[MS0] TiNb3Hf3C7 in Cm, no. 8: density of states N(E) averaged over approximately EF ± 0.4 eV = 0.242 states/eV per atom